compound  theory  remark  result
ThO2(110) (fluorite type)–Li(110) interface  r²SCAN+rVV10  this method failed a lab check: a work of adhesion's change between two substrates  ideal work of separation 1.24 J/m²; work of adhesion Wad (at most 2γ_metal) 1.10 J/m²; θc 0 degrees
Co2B(211)/LuMg(100) junction  r²SCAN+rVV10  -  ideal work of separation 3.93 J/m²; shortest nearest-neighbor distance across the interface 2.52 angstrom; contact potential difference Φ(Co2B) − Φ(LuMg) 1.71 eV
VB(010)/TiSb2(110) junction  r²SCAN+rVV10  -  ideal work of separation 3.22 J/m²; shortest nearest-neighbor distance across the interface 2.41 angstrom; contact potential difference Φ(VB) − Φ(TiSb2) -0.97 eV
Ta2O5(100) (B-type pentoxide type)–Rh(111) interface  r²SCAN+rVV10  this method failed a lab check: a work of adhesion's change between two substrates  ideal work of separation 1.26 J/m²; work of adhesion Wad (at most 2γ_metal) 1.26 J/m²; θc 122 degrees
Ti2C(111)/LaPd3(111) junction  r²SCAN+rVV10  -  ideal work of separation 3.81 J/m²; shortest nearest-neighbor distance across the interface 2.71 angstrom; contact potential difference Φ(Ti2C) − Φ(LaPd3) 1.08 eV
F-43m AlP(110) on Pm-3m Sr3BiN(110)  r²SCAN+rVV10  -  ideal work of separation 0.70 J/m²; shortest nearest-neighbor distance across the interface 3.20 angstrom; interface dipole barrier 2.36 eV
LaTe(100)/polar orthorhombic ZrO2(100) junction  r²SCAN+rVV10  this method failed a lab check: work of separation  ideal work of separation 1.00 J/m²
LaCu2(10-10)/AlF3(10-14) junction  r²SCAN+rVV10  this method failed a lab check: work of separation  ideal work of separation 0.97 J/m²
V6Si5(010)/NbP(103) junction  r²SCAN+rVV10  -  ideal work of separation 3.17 J/m²; shortest nearest-neighbor distance across the interface 2.23 angstrom; contact potential difference Φ(V6Si5) − Φ(NbP) -0.58 eV
CdP2(100)/PtF4(110) junction  r²SCAN+rVV10  -  ideal work of separation 1.40 J/m²; shortest nearest-neighbor distance across the interface 2.21 angstrom; interface dipole barrier -3.52 eV
Hf2Ge(112)/BeSe(110) junction  r²SCAN+rVV10  this method failed a lab check: work of separation  ideal work of separation 1.79 J/m²
Nb3B2(100)/Ba3Nb2O8(01-12) junction  r²SCAN+rVV10  this method failed a lab check: work of separation  ideal work of separation 1.59 J/m²
CsICl2(11-20)/HfSiO4(101) junction  r²SCAN+rVV10  -  ideal work of separation 0.69 J/m²; shortest nearest-neighbor distance across the interface 2.62 angstrom; interface dipole barrier -0.44 eV
P63/mmc Mg(10-11) on Pnma Ca2Si(001)  r²SCAN+rVV10  this method failed a lab check: work of separation  ideal work of separation 1.08 J/m²
Ni2Si(210) (Co2Si type)–Mo(110) interface  r²SCAN+rVV10  -  ideal work of separation 4.56 J/m²; work of adhesion Wad (at most 2γ_metal) 4.56 J/m²; θc 69 degrees; interfacial distance 1.88 angstrom
CuBSe2(101)/BaSrTi2O6(100) [perovskite (110)] junction  r²SCAN+rVV10  -  ideal work of separation 0.63 J/m²; shortest nearest-neighbor distance across the interface 1.36 angstrom; interface dipole barrier 1.26 eV
TiSi2(010) [Fddd]/ZnSnAs2(110) junction  r²SCAN+rVV10  this method failed a lab check: work of separation  ideal work of separation 1.45 J/m²
TiRu(110)/YF3(010) junction  r²SCAN+rVV10  this method failed a lab check: work of separation  ideal work of separation 1.12 J/m²
C2/m Ga4GeO8(20-1) on Pnma MgB4(100)  r²SCAN+rVV10  -  ideal work of separation 0.91 J/m²; shortest nearest-neighbor distance across the interface 1.97 angstrom; interface dipole barrier 1.25 eV
SiTe2(10-10)/YTaO4(010) junction  r²SCAN+rVV10  this method failed a lab check: work of separation  ideal work of separation 0.28 J/m²
AgYTe2(101)/Ge2Sb2Te5(0001) junction  r²SCAN+rVV10  -  ideal work of separation 0.30 J/m²; shortest nearest-neighbor distance across the interface 3.36 angstrom; interface dipole barrier 0.30 eV
VRh3(110)/HfRu(110) junction  r²SCAN+rVV10  -  ideal work of separation 4.89 J/m²; shortest nearest-neighbor distance across the interface 2.58 angstrom; contact potential difference Φ(VRh3) − Φ(HfRu) -0.16 eV
ZrN(100)/NiAl(110) junction  r²SCAN+rVV10  -  ideal work of separation 2.16 J/m²; shortest nearest-neighbor distance across the interface 1.99 angstrom; contact potential difference Φ(ZrN) − Φ(NiAl) -2.77 eV
ZnSe(110)/ZnGeP2(101) junction  r²SCAN+rVV10  -  ideal work of separation 0.70 J/m²; shortest nearest-neighbor distance across the interface 2.28 angstrom; interface dipole barrier 0.24 eV